Relaxed structures from a DFT study of the reaction AsH2* → AsH* + H* (decomposition of an adsorbed fragment; the group's H moves to a surface Ge atom that is three or more bonds from its site, and its As atom bonds to a surface Ge atom that is two bonds from its site) at the two atoms of one dimer (Ge-AsH2 and Ge-H) on otherwise clean Ge(001)-2×1

They can include metastable forms and reference structures, such as a clean host or a free molecule. Learned potentials proposed many of the starting structures, and made any amorphous part.

A slab (AsGe112H35), relaxed in r2SCAN+rVV10 with the first 64 atoms held:
148
Lattice="16.001 0 0 0 16.001 0 0 0 25" pbc="T T F"
H 2 0.829 6
H 6 0.829 6
H 10.001 0.829 6
H 14.001 0.829 6
H 2 3.171 6
H 6 3.171 6
H 10.001 3.171 6
H 14.001 3.171 6
H 2 4.829 6
H 6 4.829 6
H 10.001 4.829 6
H 14.001 4.829 6
H 2 7.171 6
H 6 7.171 6
H 10.001 7.171 6
H 14.001 7.171 6
H 2 8.83 6
H 6 8.83 6
H 10.001 8.83 6
H 14.001 8.83 6
H 2 11.172 6
H 6 11.172 6
H 10.001 11.172 6
H 14.001 11.172 6
H 2 12.83 6
H 6 12.83 6
H 10.001 12.83 6
H 14.001 12.83 6
H 2 15.172 6
H 6 15.172 6
H 10.001 15.172 6
H 14.001 15.172 6
Ge 2 2 7
Ge 6 2 7
Ge 10.001 2 7
Ge 14.001 2 7
Ge 2 6 7
Ge 6 6 7
Ge 10.001 6 7
Ge 14.001 6 7
Ge 2 10.001 7
Ge 6 10.001 7
Ge 10.001 10.001 7
Ge 14.001 10.001 7
Ge 2 14.001 7
Ge 6 14.001 7
Ge 10.001 14.001 7
Ge 14.001 14.001 7
Ge 0 2 8.414
Ge 4 2 8.414
Ge 8.001 2 8.414
Ge 12.001 2 8.414
Ge 0 6 8.414
Ge 4 6 8.414
Ge 8.001 6 8.414
Ge 12.001 6 8.414
Ge 0 10.001 8.414
Ge 4 10.001 8.414
Ge 8.001 10.001 8.414
Ge 12.001 10.001 8.414
Ge 0 14.001 8.414
Ge 4 14.001 8.414
Ge 8.001 14.001 8.414
Ge 12.001 14.001 8.414
Ge 4.063 0 9.824
Ge 7.99 0 9.827
Ge 12.061 0 9.826
Ge 15.986 0 9.827
Ge 4.018 4 9.826
Ge 7.942 3.999 9.825
Ge 12.015 3.996 9.82
Ge 15.943 4 9.823
Ge 4.064 8 9.825
Ge 7.98 8.001 9.821
Ge 12.05 8 9.821
Ge 15.989 8.001 9.826
Ge 4.017 12.001 9.825
Ge 7.942 12.002 9.825
Ge 12.015 12.004 9.819
Ge 15.942 12.002 9.823
Ge 2.032 0.001 11.145
Ge 1.971 4.001 11.146
Ge 9.977 3.997 11.143
Ge 2.033 8.002 11.148
Ge 10.021 8.001 11.142
Ge 1.971 12 11.146
Ge 9.978 11.999 11.141
Ge 10.033 -0.001 11.155
Ge 6.03 0 11.33
Ge 14.026 0 11.334
Ge 5.974 4.006 11.333
Ge 13.972 3.994 11.323
Ge 6.028 8.001 11.335
Ge 14.02 8.001 11.318
Ge 5.973 11.996 11.332
Ge 13.971 12.008 11.323
Ge 1.999 2.001 12.534
Ge 9.994 2.002 12.542
Ge 2.002 6 12.537
Ge 9.967 5.993 12.508
Ge 2.002 10.002 12.539
Ge 9.963 10.006 12.512
Ge 1.999 14.001 12.533
Ge 9.995 13.994 12.537
Ge 5.997 2.002 12.788
Ge 13.998 2.002 12.796
Ge 6.016 6 12.801
Ge 14.013 5.999 12.775
Ge 6.015 10.003 12.799
Ge 14.011 10.002 12.774
Ge 5.997 14 12.789
Ge 13.998 14 12.797
Ge 3.911 1.875 14.128
Ge 11.909 1.863 14.14
Ge 0.087 2.127 14.13
Ge 8.077 2.132 14.136
Ge 0.088 5.868 14.132
Ge 8.122 5.911 14.108
Ge 11.899 6.027 14.068
Ge 3.92 6.132 14.128
Ge 3.922 9.873 14.129
Ge 11.898 9.976 14.069
Ge 0.086 10.129 14.132
Ge 8.115 10.092 14.112
Ge 0.088 13.869 14.13
Ge 8.082 13.869 14.132
Ge 3.911 14.13 14.128
Ge 11.908 14.142 14.137
Ge 8.98 0.001 14.919
Ge 3.015 4.005 14.916
Ge 10.949 3.956 14.939
Ge 0.983 7.999 14.918
Ge 3.015 11.999 14.916
Ge 10.95 12.049 14.938
Ge 0.987 15.999 14.915
Ge 8.654 8.001 15.299
Ge 11.157 8.002 15.331
Ge 3.377 0.002 15.74
Ge 11.372 0.001 15.75
Ge 0.623 3.996 15.745
Ge 8.566 4.026 15.731
Ge 3.375 8.003 15.74
Ge 0.623 12.001 15.745
Ge 8.567 11.979 15.732
H 11.755 8.002 16.749
H 6.425 7.828 17.13
As 7.871 7.857 17.613
H 7.836 9.373 17.749

A slab (AsGe112H35), relaxed in r2SCAN+rVV10 with the first 64 atoms held:
148
Lattice="16.001 0 0 0 16.001 0 0 0 25" pbc="T T F"
H 2 0.829 6
H 6 0.829 6
H 10.001 0.829 6
H 14.001 0.829 6
H 2 3.171 6
H 6 3.171 6
H 10.001 3.171 6
H 14.001 3.171 6
H 2 4.829 6
H 6 4.829 6
H 10.001 4.829 6
H 14.001 4.829 6
H 2 7.171 6
H 6 7.171 6
H 10.001 7.171 6
H 14.001 7.171 6
H 2 8.83 6
H 6 8.83 6
H 10.001 8.83 6
H 14.001 8.83 6
H 2 11.172 6
H 6 11.172 6
H 10.001 11.172 6
H 14.001 11.172 6
H 2 12.83 6
H 6 12.83 6
H 10.001 12.83 6
H 14.001 12.83 6
H 2 15.172 6
H 6 15.172 6
H 10.001 15.172 6
H 14.001 15.172 6
Ge 2 2 7
Ge 6 2 7
Ge 10.001 2 7
Ge 14.001 2 7
Ge 2 6 7
Ge 6 6 7
Ge 10.001 6 7
Ge 14.001 6 7
Ge 2 10.001 7
Ge 6 10.001 7
Ge 10.001 10.001 7
Ge 14.001 10.001 7
Ge 2 14.001 7
Ge 6 14.001 7
Ge 10.001 14.001 7
Ge 14.001 14.001 7
Ge 0 2 8.414
Ge 4 2 8.414
Ge 8.001 2 8.414
Ge 12.001 2 8.414
Ge 0 6 8.414
Ge 4 6 8.414
Ge 8.001 6 8.414
Ge 12.001 6 8.414
Ge 0 10.001 8.414
Ge 4 10.001 8.414
Ge 8.001 10.001 8.414
Ge 12.001 10.001 8.414
Ge 0 14.001 8.414
Ge 4 14.001 8.414
Ge 8.001 14.001 8.414
Ge 12.001 14.001 8.414
Ge 4.064 0 9.823
Ge 7.99 0 9.827
Ge 12.062 0 9.825
Ge 15.986 0 9.827
Ge 4.017 4 9.826
Ge 7.941 3.999 9.824
Ge 12.014 3.996 9.82
Ge 15.941 4 9.822
Ge 4.065 8 9.825
Ge 7.98 8.001 9.821
Ge 12.051 8 9.82
Ge 15.989 8.001 9.826
Ge 4.016 12.001 9.825
Ge 7.941 12.002 9.824
Ge 12.015 12.004 9.819
Ge 15.941 12.002 9.823
Ge 2.033 0.001 11.144
Ge 1.97 4.001 11.144
Ge 9.976 3.998 11.142
Ge 2.034 8.002 11.147
Ge 10.021 8.001 11.142
Ge 1.97 12.001 11.145
Ge 9.977 11.998 11.14
Ge 10.035 -0.001 11.153
Ge 6.03 0 11.33
Ge 14.026 0 11.334
Ge 5.973 4.006 11.332
Ge 13.971 3.995 11.323
Ge 6.028 8.001 11.335
Ge 14.02 8.001 11.319
Ge 5.973 11.996 11.331
Ge 13.97 12.007 11.323
Ge 1.998 2.001 12.534
Ge 9.994 2.002 12.542
Ge 2.001 6 12.536
Ge 9.965 5.994 12.508
Ge 2.001 10.003 12.539
Ge 9.961 10.006 12.512
Ge 1.998 14.002 12.533
Ge 9.993 13.994 12.536
Ge 5.996 2.002 12.788
Ge 13.997 2.002 12.795
Ge 6.015 5.999 12.801
Ge 14.011 5.999 12.776
Ge 6.013 10.004 12.798
Ge 14.01 10.002 12.775
Ge 5.996 14 12.789
Ge 13.997 13.999 12.796
Ge 3.911 1.873 14.128
Ge 11.91 1.861 14.139
Ge 0.086 2.129 14.129
Ge 8.076 2.132 14.136
Ge 0.087 5.868 14.132
Ge 8.12 5.911 14.109
Ge 11.897 6.027 14.069
Ge 3.92 6.132 14.128
Ge 3.92 9.872 14.129
Ge 11.896 9.975 14.07
Ge 0.086 10.13 14.133
Ge 8.113 10.094 14.113
Ge 0.086 13.869 14.129
Ge 8.079 13.87 14.131
Ge 3.91 14.13 14.128
Ge 11.907 14.142 14.136
Ge 8.978 0.002 14.919
Ge 3.015 4.004 14.914
Ge 10.95 3.954 14.94
Ge 0.984 7.999 14.917
Ge 3.015 11.998 14.918
Ge 10.949 12.049 14.938
Ge 0.986 15.999 14.914
Ge 8.65 8.001 15.299
Ge 11.152 8.001 15.33
Ge 3.376 0.001 15.741
Ge 0.622 3.997 15.745
Ge 8.567 4.025 15.733
Ge 3.376 8.002 15.741
Ge 0.622 12.001 15.746
Ge 8.568 11.981 15.734
Ge 11.37 0 15.75
H 11.739 8.001 16.752
H 6.433 7.869 17.16
As 7.886 7.858 17.619
H 7.892 9.373 17.767

A slab (AsGe112H35), relaxed in r2SCAN+rVV10 with the first 64 atoms held:
148
Lattice="16.001 0 0 0 16.001 0 0 0 25" pbc="T T F"
H 2 0.829 6
H 6 0.829 6
H 10.001 0.829 6
H 14.001 0.829 6
H 2 3.171 6
H 6 3.171 6
H 10.001 3.171 6
H 14.001 3.171 6
H 2 4.829 6
H 6 4.829 6
H 10.001 4.829 6
H 14.001 4.829 6
H 2 7.171 6
H 6 7.171 6
H 10.001 7.171 6
H 14.001 7.171 6
H 2 8.83 6
H 6 8.83 6
H 10.001 8.83 6
H 14.001 8.83 6
H 2 11.172 6
H 6 11.172 6
H 10.001 11.172 6
H 14.001 11.172 6
H 2 12.83 6
H 6 12.83 6
H 10.001 12.83 6
H 14.001 12.83 6
H 2 15.172 6
H 6 15.172 6
H 10.001 15.172 6
H 14.001 15.172 6
Ge 2 2 7
Ge 6 2 7
Ge 10.001 2 7
Ge 14.001 2 7
Ge 2 6 7
Ge 6 6 7
Ge 10.001 6 7
Ge 14.001 6 7
Ge 2 10.001 7
Ge 6 10.001 7
Ge 10.001 10.001 7
Ge 14.001 10.001 7
Ge 2 14.001 7
Ge 6 14.001 7
Ge 10.001 14.001 7
Ge 14.001 14.001 7
Ge 0 2 8.414
Ge 4 2 8.414
Ge 8.001 2 8.414
Ge 12.001 2 8.414
Ge 0 6 8.414
Ge 4 6 8.414
Ge 8.001 6 8.414
Ge 12.001 6 8.414
Ge 0 10.001 8.414
Ge 4 10.001 8.414
Ge 8.001 10.001 8.414
Ge 12.001 10.001 8.414
Ge 0 14.001 8.414
Ge 4 14.001 8.414
Ge 8.001 14.001 8.414
Ge 12.001 14.001 8.414
Ge 4.055 0.004 9.83
Ge 7.963 0.004 9.826
Ge 12.024 0.011 9.845
Ge 15.966 0.003 9.83
Ge 4.008 3.994 9.811
Ge 7.953 3.984 9.83
Ge 12.06 3.972 9.813
Ge 15.959 4.001 9.812
Ge 4.053 8.01 9.812
Ge 7.984 8.004 9.816
Ge 12.076 8.018 9.807
Ge 15.985 8.003 9.831
Ge 4.021 11.996 9.834
Ge 7.946 12.002 9.839
Ge 12 11.997 9.841
Ge 15.941 11.997 9.818
Ge 2.016 -0.001 11.143
Ge 1.976 4.006 11.147
Ge 10.022 3.961 11.121
Ge 2.034 8.003 11.147
Ge 10.042 8.053 11.095
Ge 1.967 11.997 11.144
Ge 9.976 0.012 11.184
Ge 9.962 11.94 11.194
Ge 6.022 0.007 11.35
Ge 13.998 0.013 11.342
Ge 5.963 3.997 11.299
Ge 14.01 4.021 11.319
Ge 6.014 8.036 11.301
Ge 14.024 8.009 11.334
Ge 13.978 11.982 11.318
Ge 5.981 11.982 11.35
Ge 10.147 6.007 12.338
Ge 1.987 2 12.528
Ge 2.023 6.003 12.542
Ge 1.99 10.001 12.541
Ge 1.992 14 12.53
Ge 9.979 14 12.534
Ge 9.946 9.952 12.607
Ge 9.918 1.97 12.667
Ge 5.981 6.013 12.697
Ge 5.972 2.033 12.807
Ge 14.01 2.029 12.791
Ge 14.004 6.011 12.789
Ge 6.038 9.988 12.841
Ge 13.971 10 12.81
Ge 5.983 13.995 12.795
Ge 14.019 13.989 12.766
Ge 8.196 6.05 13.702
Ge 3.885 1.884 14.124
Ge 0.087 2.151 14.134
Ge 0.095 5.885 14.117
Ge 11.888 5.935 14.058
Ge 3.951 6.142 14.136
Ge 3.916 9.872 14.122
Ge 11.857 10.01 14.12
Ge 0.072 10.133 14.134
Ge 8.068 13.825 14.126
Ge 0.084 13.868 14.13
Ge 11.921 13.905 14.069
Ge 3.897 14.129 14.127
Ge 11.94 2.259 14.157
Ge 7.97 2.274 14.298
Ge 8.099 10.051 14.263
Ge 0.97 0.007 14.906
Ge 8.754 0.037 14.917
Ge 11.23 0.077 14.919
Ge 3.019 4.024 14.916
Ge 0.993 8.009 14.919
Ge 3.009 11.994 14.918
Ge 8.73 7.801 15.31
Ge 11.234 7.946 15.295
Ge 8.886 4.414 15.367
Ge 11.128 11.985 15.401
Ge 3.361 0.006 15.735
Ge 0.626 4.025 15.744
Ge 11.418 4.138 15.734
Ge 3.39 8.012 15.744
Ge 0.617 12 15.747
Ge 8.588 12.001 15.822
H 6.66 6.077 16.568
H 11.763 7.9 16.742
H 11.902 12.041 16.736
As 8.082 6.114 17.129

A slab (AsGe112H35), relaxed in r2SCAN+rVV10 with the first 64 atoms held:
148
Lattice="16.001 0 0 0 16.001 0 0 0 25" pbc="T T F"
H 2 0.829 6
H 6 0.829 6
H 10.001 0.829 6
H 14.001 0.829 6
H 2 3.171 6
H 6 3.171 6
H 10.001 3.171 6
H 14.001 3.171 6
H 2 4.829 6
H 6 4.829 6
H 10.001 4.829 6
H 14.001 4.829 6
H 2 7.171 6
H 6 7.171 6
H 10.001 7.171 6
H 14.001 7.171 6
H 2 8.83 6
H 6 8.83 6
H 10.001 8.83 6
H 14.001 8.83 6
H 2 11.172 6
H 6 11.172 6
H 10.001 11.172 6
H 14.001 11.172 6
H 2 12.83 6
H 6 12.83 6
H 10.001 12.83 6
H 14.001 12.83 6
H 2 15.172 6
H 6 15.172 6
H 10.001 15.172 6
H 14.001 15.172 6
Ge 2 2 7
Ge 6 2 7
Ge 10.001 2 7
Ge 14.001 2 7
Ge 2 6 7
Ge 6 6 7
Ge 10.001 6 7
Ge 14.001 6 7
Ge 2 10.001 7
Ge 6 10.001 7
Ge 10.001 10.001 7
Ge 14.001 10.001 7
Ge 2 14.001 7
Ge 6 14.001 7
Ge 10.001 14.001 7
Ge 14.001 14.001 7
Ge 0 2 8.414
Ge 4 2 8.414
Ge 8.001 2 8.414
Ge 12.001 2 8.414
Ge 0 6 8.414
Ge 4 6 8.414
Ge 8.001 6 8.414
Ge 12.001 6 8.414
Ge 0 10.001 8.414
Ge 4 10.001 8.414
Ge 8.001 10.001 8.414
Ge 12.001 10.001 8.414
Ge 0 14.001 8.414
Ge 4 14.001 8.414
Ge 8.001 14.001 8.414
Ge 12.001 14.001 8.414
Ge 4.06 0.003 9.833
Ge 7.983 0.001 9.832
Ge 12.032 0.008 9.847
Ge 15.97 0.002 9.832
Ge 4.009 3.992 9.816
Ge 7.953 3.996 9.814
Ge 12.044 3.981 9.802
Ge 15.948 3.997 9.821
Ge 4.054 8.01 9.813
Ge 7.985 8.007 9.813
Ge 12.079 8.017 9.8
Ge 15.995 8.003 9.823
Ge 4.022 11.997 9.837
Ge 7.943 11.998 9.836
Ge 11.993 11.993 9.841
Ge 15.934 12.001 9.826
Ge 2.021 0 11.145
Ge 10.006 3.946 11.095
Ge 1.974 4 11.148
Ge 2.035 8.002 11.149
Ge 10.048 8.046 11.091
Ge 1.966 12.002 11.146
Ge 9.996 0.02 11.2
Ge 9.953 11.97 11.198
Ge 6.034 0.003 11.347
Ge 14.007 0.01 11.348
Ge 5.972 3.983 11.298
Ge 13.987 3.985 11.324
Ge 6.016 8.031 11.303
Ge 14.034 8.004 11.316
Ge 13.961 12.005 11.334
Ge 5.985 11.99 11.358
Ge 10.13 5.997 12.321
Ge 1.986 1.999 12.536
Ge 2.027 6 12.539
Ge 1.992 10.003 12.537
Ge 1.994 14.002 12.536
Ge 9.973 2.029 12.606
Ge 9.931 9.958 12.598
Ge 9.985 13.993 12.556
Ge 5.974 6.004 12.692
Ge 5.994 2.018 12.813
Ge 13.964 2.006 12.825
Ge 14.043 5.999 12.757
Ge 6.021 9.987 12.842
Ge 14.002 9.997 12.787
Ge 5.997 14.001 12.81
Ge 13.989 14.002 12.803
Ge 8.19 6.023 13.7
Ge 11.917 5.994 13.992
Ge 3.898 1.874 14.129
Ge 0.074 2.135 14.133
Ge 0.107 5.873 14.123
Ge 3.948 6.133 14.136
Ge 3.905 9.875 14.129
Ge 11.899 9.953 14.113
Ge 0.083 10.129 14.138
Ge 0.081 13.874 14.133
Ge 3.902 14.132 14.136
Ge 11.853 1.934 14.166
Ge 8.043 2.133 14.25
Ge 8.083 13.868 14.157
Ge 11.901 14.142 14.152
Ge 8.087 10.017 14.268
Ge 0.978 0.005 14.92
Ge 3.022 4.01 14.917
Ge 0.996 8.001 14.921
Ge 3.002 12.002 14.922
Ge 10.956 12.036 14.961
Ge 9.022 15.992 14.981
Ge 11.273 4.04 15.305
Ge 8.785 4.32 15.326
Ge 8.708 7.764 15.316
Ge 11.204 7.923 15.312
Ge 3.369 0.005 15.747
Ge 0.63 4.007 15.743
Ge 3.389 8.007 15.745
Ge 0.613 12.004 15.747
Ge 11.404 0.026 15.755
Ge 8.588 11.988 15.784
H 6.697 6.008 16.652
H 11.782 7.881 16.739
H 11.79 4.148 16.751
As 8.147 6.027 17.135

A slab (AsGe112H35), relaxed in r2SCAN+rVV10 with the first 64 atoms held:
148
Lattice="16.001 0 0 0 16.001 0 0 0 25" pbc="T T F"
H 2 0.829 6
H 6 0.829 6
H 10.001 0.829 6
H 14.001 0.829 6
H 2 3.171 6
H 6 3.171 6
H 10.001 3.171 6
H 14.001 3.171 6
H 2 4.829 6
H 6 4.829 6
H 10.001 4.829 6
H 14.001 4.829 6
H 2 7.171 6
H 6 7.171 6
H 10.001 7.171 6
H 14.001 7.171 6
H 2 8.83 6
H 6 8.83 6
H 10.001 8.83 6
H 14.001 8.83 6
H 2 11.172 6
H 6 11.172 6
H 10.001 11.172 6
H 14.001 11.172 6
H 2 12.83 6
H 6 12.83 6
H 10.001 12.83 6
H 14.001 12.83 6
H 2 15.172 6
H 6 15.172 6
H 10.001 15.172 6
H 14.001 15.172 6
Ge 2 2 7
Ge 6 2 7
Ge 10.001 2 7
Ge 14.001 2 7
Ge 2 6 7
Ge 6 6 7
Ge 10.001 6 7
Ge 14.001 6 7
Ge 2 10.001 7
Ge 6 10.001 7
Ge 10.001 10.001 7
Ge 14.001 10.001 7
Ge 2 14.001 7
Ge 6 14.001 7
Ge 10.001 14.001 7
Ge 14.001 14.001 7
Ge 0 2 8.414
Ge 4 2 8.414
Ge 8.001 2 8.414
Ge 12.001 2 8.414
Ge 0 6 8.414
Ge 4 6 8.414
Ge 8.001 6 8.414
Ge 12.001 6 8.414
Ge 0 10.001 8.414
Ge 4 10.001 8.414
Ge 8.001 10.001 8.414
Ge 12.001 10.001 8.414
Ge 0 14.001 8.414
Ge 4 14.001 8.414
Ge 8.001 14.001 8.414
Ge 12.001 14.001 8.414
Ge 4.05 0.005 9.828
Ge 7.966 0.004 9.826
Ge 12.026 0.01 9.846
Ge 15.964 0.002 9.832
Ge 4.009 3.995 9.813
Ge 7.954 3.986 9.828
Ge 12.059 3.972 9.813
Ge 15.959 4.001 9.811
Ge 4.051 8.009 9.811
Ge 7.989 8.005 9.817
Ge 12.078 8.018 9.808
Ge 15.982 8.003 9.833
Ge 4.017 11.995 9.834
Ge 7.953 12.003 9.838
Ge 12.005 11.997 9.844
Ge 15.939 11.997 9.818
Ge 2.014 -0.001 11.143
Ge 1.977 4.005 11.148
Ge 10.017 3.967 11.117
Ge 2.033 8.002 11.146
Ge 10.048 8.056 11.099
Ge 1.964 11.998 11.146
Ge 9.98 0.015 11.185
Ge 9.967 11.942 11.199
Ge 6.02 0.012 11.341
Ge 13.997 0.005 11.348
Ge 5.966 3.996 11.3
Ge 14.012 4.018 11.315
Ge 6.014 8.028 11.295
Ge 14.022 8.014 11.339
Ge 5.984 11.981 11.341
Ge 13.981 11.98 11.326
Ge 10.157 6.009 12.339
Ge 1.989 1.999 12.529
Ge 2.025 6.003 12.542
Ge 1.987 9.999 12.541
Ge 1.989 14.001 12.532
Ge 9.989 14.005 12.54
Ge 9.975 9.954 12.613
Ge 9.941 1.98 12.659
Ge 5.983 6.013 12.703
Ge 5.974 2.03 12.808
Ge 14.01 2.029 12.786
Ge 14.006 6.008 12.784
Ge 6.015 9.985 12.827
Ge 13.949 9.999 12.823
Ge 5.96 13.996 12.777
Ge 13.999 13.985 12.781
Ge 8.204 6.038 13.7
Ge 3.886 1.882 14.126
Ge 0.087 2.148 14.131
Ge 0.096 5.883 14.116
Ge 11.897 5.931 14.06
Ge 3.95 6.141 14.139
Ge 3.907 9.871 14.128
Ge 0.063 10.132 14.127
Ge 11.914 13.808 14.111
Ge 0.077 13.867 14.126
Ge 8.052 13.906 14.091
Ge 3.891 14.129 14.134
Ge 11.941 2.243 14.151
Ge 8.089 9.948 14.224
Ge 11.851 10.091 14.166
Ge 7.979 2.271 14.295
Ge 0.967 0.004 14.907
Ge 11.303 0.029 14.912
Ge 8.826 0.067 14.918
Ge 3.018 4.022 14.917
Ge 0.986 8.01 14.917
Ge 3.001 11.994 14.92
Ge 8.783 7.763 15.322
Ge 11.283 7.966 15.278
Ge 8.908 4.403 15.363
Ge 8.87 11.977 15.428
Ge 3.359 0.008 15.741
Ge 0.626 4.022 15.742
Ge 11.438 4.128 15.736
Ge 3.383 8.009 15.748
Ge 0.61 11.998 15.742
Ge 11.421 11.983 15.781
H 6.679 6.07 16.558
H 11.78 7.889 16.736
H 8.127 12.077 16.779
As 8.095 6.092 17.135

A slab (AsGe112H35), relaxed in r2SCAN+rVV10 with the first 64 atoms held:
148
Lattice="16.001 0 0 0 16.001 0 0 0 25" pbc="T T F"
H 2 0.829 6
H 6 0.829 6
H 10.001 0.829 6
H 14.001 0.829 6
H 2 3.171 6
H 6 3.171 6
H 10.001 3.171 6
H 14.001 3.171 6
H 2 4.829 6
H 6 4.829 6
H 10.001 4.829 6
H 14.001 4.829 6
H 2 7.171 6
H 6 7.171 6
H 10.001 7.171 6
H 14.001 7.171 6
H 2 8.83 6
H 6 8.83 6
H 10.001 8.83 6
H 14.001 8.83 6
H 2 11.172 6
H 6 11.172 6
H 10.001 11.172 6
H 14.001 11.172 6
H 2 12.83 6
H 6 12.83 6
H 10.001 12.83 6
H 14.001 12.83 6
H 2 15.172 6
H 6 15.172 6
H 10.001 15.172 6
H 14.001 15.172 6
Ge 2 2 7
Ge 6 2 7
Ge 10.001 2 7
Ge 14.001 2 7
Ge 2 6 7
Ge 6 6 7
Ge 10.001 6 7
Ge 14.001 6 7
Ge 2 10.001 7
Ge 6 10.001 7
Ge 10.001 10.001 7
Ge 14.001 10.001 7
Ge 2 14.001 7
Ge 6 14.001 7
Ge 10.001 14.001 7
Ge 14.001 14.001 7
Ge 0 2 8.414
Ge 4 2 8.414
Ge 8.001 2 8.414
Ge 12.001 2 8.414
Ge 0 6 8.414
Ge 4 6 8.414
Ge 8.001 6 8.414
Ge 12.001 6 8.414
Ge 0 10.001 8.414
Ge 4 10.001 8.414
Ge 8.001 10.001 8.414
Ge 12.001 10.001 8.414
Ge 0 14.001 8.414
Ge 4 14.001 8.414
Ge 8.001 14.001 8.414
Ge 12.001 14.001 8.414
Ge 7.984 0 9.832
Ge 15.97 -0.001 9.833
Ge 4.022 4.004 9.837
Ge 7.942 4.003 9.835
Ge 11.991 4.006 9.841
Ge 15.933 4 9.825
Ge 4.055 7.991 9.811
Ge 7.985 7.994 9.811
Ge 12.08 7.984 9.799
Ge 15.994 7.999 9.823
Ge 4.009 12.009 9.816
Ge 7.954 12.005 9.813
Ge 12.046 12.02 9.8
Ge 15.948 12.005 9.821
Ge 4.061 15.998 9.832
Ge 12.032 15.993 9.847
Ge 2.022 0.001 11.144
Ge 1.965 3.999 11.145
Ge 2.036 8.001 11.147
Ge 10.048 7.955 11.09
Ge 1.973 12.001 11.147
Ge 10.007 12.052 11.093
Ge 9.951 4.029 11.199
Ge 9.997 15.979 11.2
Ge 13.96 3.997 11.333
Ge 6.017 7.969 11.302
Ge 14.033 7.998 11.316
Ge 5.973 12.018 11.297
Ge 13.987 12.017 11.323
Ge 6.035 15.997 11.347
Ge 14.007 15.99 11.349
Ge 5.985 4.012 11.358
Ge 10.13 10.003 12.32
Ge 1.992 2 12.537
Ge 1.99 5.999 12.534
Ge 2.027 10.001 12.54
Ge 1.987 14.003 12.534
Ge 9.984 2.005 12.562
Ge 9.928 6.043 12.595
Ge 9.974 13.968 12.602
Ge 5.976 9.997 12.689
Ge 5.996 2 12.809
Ge 13.988 2 12.801
Ge 6.021 6.015 12.843
Ge 14 6.005 12.788
Ge 14.041 10.003 12.757
Ge 5.995 13.983 12.813
Ge 13.963 13.995 12.827
Ge 8.19 9.978 13.699
Ge 11.915 10.007 13.992
Ge 3.903 1.871 14.135
Ge 0.079 2.123 14.132
Ge 0.082 5.868 14.137
Ge 11.896 6.049 14.111
Ge 3.904 6.13 14.127
Ge 3.951 9.87 14.134
Ge 0.105 10.125 14.122
Ge 0.074 13.862 14.133
Ge 3.899 14.13 14.127
Ge 11.903 1.859 14.156
Ge 8.078 2.134 14.163
Ge 8.046 13.87 14.244
Ge 11.851 14.066 14.165
Ge 8.086 5.988 14.268
Ge 3.005 4.002 14.92
Ge 0.994 7.997 14.918
Ge 3.024 11.993 14.913
Ge 0.977 15.992 14.918
Ge 9.019 0.013 14.983
Ge 10.955 3.965 14.96
Ge 11.203 8.078 15.312
Ge 8.706 8.24 15.318
Ge 8.783 11.682 15.325
Ge 11.27 11.961 15.305
Ge 0.614 3.994 15.747
Ge 3.388 7.998 15.744
Ge 0.633 11.991 15.742
Ge 3.368 15.998 15.746
Ge 8.587 4.017 15.787
Ge 11.403 15.974 15.755
H 11.78 8.119 16.738
H 6.696 9.994 16.651
H 11.787 11.855 16.752
As 8.146 9.977 17.137
